First-principles data

Compound, System, Theory, Remark, Isotropic hyperfine constant A_iso of ¹¹⁵In [MHz], Principal value of A(¹¹⁵In) with the smallest magnitude [MHz], A_mid(¹¹⁵In) (hyperfine principal value of intermediate magnitude) [MHz], ¹¹⁵In HFCC (largest-magnitude principal component) [MHz]
amorphous InGaZnO4 of low density (4.75 g/cm³), "In atom (neighbours O at 2.10, 2.15, 2.15, 2.18 and 2.19 Å; nearest metal Zn at 2.92 Å; 4.38 Å from the defect) at an O vacancy (charge +1; the missing O was bonded to 3 In; nearest metals In at 1.8 Å, In at 2.0 Å, In at 2.2 Å, Zn at 3.2 Å and Zn at 3.4 Å)", HSE06 on r2SCAN geometries, not checked against measurements; a learned potential made the glass; this method's Ga and In couplings were 30 to 70% too small in two measured radicals; the isotropic part lacks core polarization; this form is never the stable one in HSE06, 101, 100, 100, 102
amorphous In-Ga-Zn oxide (In:Ga:Zn = 1:1:2), "In atom (neighbours O at 2.02, 2.03, 2.09 and 2.13 Å; nearest metal Zn at 3.19 Å; 5.48 Å from the defect) at an O vacancy holding one H (charge 0; as H on metal; the missing O was bonded to 1 Ga and 3 Zn; nearest metals Zn at 1.8 Å, Ga at 1.8 Å, Zn at 2.9 Å, Zn at 3.4 Å and Zn at 3.4 Å)", DFT (r2SCAN), not checked against measurements; a learned potential made the glass; this method's Ga and In couplings were 30 to 70% too small in two measured radicals; the isotropic part lacks core polarization; this form is never the stable one in HSE06, 44.4, 42.6, 42.9, 47.9
"amorphous mixed oxide of indium, gallium and zinc in the atomic proportions 5:1:6", "In atom (neighbours O at 2.04, 2.12, 2.17, 2.21 and 2.25 Å; nearest metal In at 3.13 Å; 3.01 Å from the defect) at an O vacancy holding one H (charge 0; as H on metal; the missing O was bonded to 3 In and 1 Ga; nearest metals In at 2.2 Å, Ga at 2.5 Å, In at 2.7 Å, In at 2.9 Å and Zn at 3.4 Å)", DFT (r2SCAN), not checked against measurements; a learned potential made the glass; it may ionize in a larger cell; this method's Ga and In couplings were 30 to 70% too small in two measured radicals; the isotropic part lacks core polarization; this form is never the stable one in HSE06, 97.0, 94.0, 94.0, 104
"amorphous mixed oxide of indium, gallium and zinc in the atomic proportions 1:3:2", "In atom (neighbours O at 2.09, 2.14, 2.16, 2.17 and 2.26 Å; nearest metal Zn at 3.03 Å; 5.8 Å from the defect) at an O vacancy holding one H (charge 0; as H on metal; the missing O was bonded to 2 Ga and 1 Zn; nearest metals Ga at 1.7 Å, Zn at 2.0 Å, Ga at 2.8 Å, Ga at 3.3 Å and Ga at 3.3 Å)", LAK on r2SCAN geometries, not checked against measurements; a learned potential made the glass; it may ionize in a larger cell; the isotropic part lacks core polarization; this form is never the stable one in HSE06, 45.2, 44.3, 45.3, 45.9
"amorphous mixed oxide of indium, gallium and zinc in the atomic proportions 4:1:1", "In atom (neighbours O at 2.03, 2.06, 2.10 and 2.14 Å; nearest metal Ga at 3.41 Å; 4.33 Å from the defect) at an O vacancy (charge +1; the missing O was bonded to 4 In; nearest metals In at 1.8 Å, In at 2.1 Å, In at 2.2 Å, In at 2.6 Å and In at 3.6 Å)", DFT (r2SCAN), not checked against measurements; a learned potential made the glass; this method's Ga and In couplings were 30 to 70% too small in two measured radicals; the isotropic part lacks core polarization; this form is never the stable one in HSE06, 76.8, 75.1, 75.2, 80.2
amorphous In-Ga oxide (In:Ga = 1:2), "In atom (neighbours O at 2.05, 2.12, 2.18, 2.21, 2.30 and 2.55 Å; nearest metal Ga at 3.15 Å; 5.31 Å from the defect) at an O vacancy holding one H (charge 0; as H on metal; the missing O was bonded to 1 In and 3 Ga; nearest metals Ga at 2.1 Å, In at 2.1 Å, Ga at 2.3 Å, Ga at 2.4 Å and Ga at 3.3 Å)", HSE06 on r2SCAN geometries, not checked against measurements; a learned potential made the glass; this method's Ga and In couplings were 30 to 70% too small in two measured radicals; the isotropic part lacks core polarization; this form is never the stable one in HSE06, 24.6, 23.4, 23.6, 26.7
a-In-Ga-O (cation ratio In:Ga = 1:1), "In atom (neighbours O at 2.09, 2.11, 2.11, 2.19 and 2.34 Å; nearest metal In at 3.05 Å; 2.17 Å from the defect) at an O vacancy (charge +1; the missing O was bonded to 2 In and 1 Ga; nearest metals Ga at 2.0 Å, In at 2.1 Å, In at 2.2 Å, Ga at 3.7 Å and In at 3.7 Å)", LAK on r2SCAN geometries, not checked against measurements; a learned potential made the glass; the isotropic part lacks core polarization; this form is never the stable one in HSE06, 430, 408, 408, 474
"amorphous mixed oxide of indium, gallium and zinc in the atomic proportions 3:1:2", "In atom (neighbours O at 2.14, 2.16, 2.18, 2.30, 2.39 and 2.54 Å; nearest metal In at 3.04 Å; 4.88 Å from the defect) at an O vacancy (charge +1; the missing O was bonded to 3 In and 1 Ga; nearest metals In at 2.0 Å, In at 2.2 Å, In at 2.3 Å, Ga at 2.9 Å and Zn at 3.2 Å)", DFT (r2SCAN), not checked against measurements; a learned potential made the glass; this method's Ga and In couplings were 30 to 70% too small in two measured radicals; the isotropic part lacks core polarization; this form is never the stable one in HSE06, 60.4, 60.0, 60.4, 60.8